Calculated properties

r2SCAN predicts that YAu$_8$Al$_4$ in I4/mmm, no. 139 has an atomic volume of 18 A^3/atom.

r²SCAN+U gives Pb$_3$Zn$_3$W$_2$O$_{12}$ in Ia$\bar{3}$d, no. 230 an atomic volume of 13 A^3/atom.

r2SCAN predicts that ordered Mg$_{0.8}$Cd$_{0.2}$S in I$\bar{4}$m2, no. 119 has an atomic volume of 23 A^3/atom.

r2SCAN predicts that La$_2$IrSi in Amm2, no. 38 has an atomic volume of 25 A^3/atom.

r2SCAN gives PtSc$_6$N$_4$ in I4/mmm, no. 139 an atomic volume of 14 A^3/atom.

r2SCAN gives ordered Sr$_{0.5}$Ca$_{0.5}$ZnOTe in P3m1, no. 156 an atomic volume of 22 A^3/atom.

r2SCAN gives Ba$_3$Al$_4$O$_9$ in P$\bar{3}$1c, no. 163 an atomic volume of 17 A^3/atom.

r2SCAN predicts that Ga$_4$Si$_3$P$_3$N$_{13}$ in P$\bar{4}$3n, no. 218 has an atomic volume of 11 A^3/atom.

r2SCAN predicts that LaFeC in P4$_2$/mmc, no. 131 has an atomic volume of 18 A^3/atom.

r2SCAN predicts that Ra$_7$Th(BO$_3$)$_6$ in R$\bar{3}$, no. 148 has an atomic volume of 17 A^3/atom.

r²SCAN+U+rVV10 predicts that Co$_7$Si$_6$O$_{12}$Cl$_{14}$ in P3, no. 143 has an atomic volume of 18 A^3/atom.

r²SCAN+U predicts that PbFe$_2$O$_4$ in Pnma, no. 62 has an atomic volume of 12 A^3/atom.